formula; system; functional; remark; log10 per-bond rate (s⁻¹, equilibrated with 1 bar of gas, 25 °C)
amorphous ZrSiO4; reaction Si-O + H2O → Si-OH + H-O of one molecule with one Si-O bond, at one 1.67 Å bond picked for a low transition state, with the attacked Si bonded to 4 O, and the leaving O to 1 Si and 2 Zr at angles of 98° and 105° to the bond; transition-state theory on r2SCAN+rVV10; "not checked against measurements; a learned potential made the glass; other bonds change too; may be several orders of magnitude too high; the search is unsure in glasses with a metal; rough, as the saddle's unstable mode wasn't resolved; no tunnelling or back reaction"; 1.4